| formula | symmetry | case | functional | calculated band gap [eV] |
|---|---|---|---|---|
| Ta₂W₃Co₄ | P3̄m1 | - | DFT-HSE06 | 0.0 |
| Sn₃Ge₄S₃Se₄ | R3m | - | SCAN+rVV10 | 0.0 |
| C₁₂H₈N₂Te₄ | P1̄ | pressure: 1 GPa | MN12-SX | 0.0 |
| Cd₂Pb₃Sn₃S₈ | Pmm2 | +0.5% uniaxial strain parallel to [100] | r2SCAN0 | 0.9 |
| Nb₃Cr₂ | P4/mmm | cell parameters taken from W₃Cr₂ | WC | 0.0 |
| WTaSe₄ | Cmm2 | - | rSCAN | 0.0 |
| Zr₄In₂AlGa | Cmmm | - | DFT-HSE06 | 0.0 |
| Li₂HgGeS₂Se₂ | Fmm2 | (001) plane strained biaxially by -2% | DSH | 2.7 |
| Ba₄Ga₃Pb | Pmm2 | - | DFT-r2SCAN | 0.0 |
| ZnCdSbN₃ | Cm | - | rev-vdW-DF2 | 0.0 |
| RaCrS₂ | P4/nmm | alternating spin-up and spin-down (110) planes | HSE03 | 1.5 |
| BaPbCl4 | P4/mmm | - | r2SCANh | 4.3 |
| AgAlSiTe2Se2 | C2 | C2 order with 100% unlike pairs | HLE17 | 2.2 |
| ZrSiGe2 | Pmm2 | - | DFT-HSE06 | 0.0 |
| ordered Mg₀.₅Cd₀.₅Se | C2/m | - | DFT (LDA) | 0.2 |
| KHg₄Bi₃ | P4/mmm | - | HSE12s | 0.0 |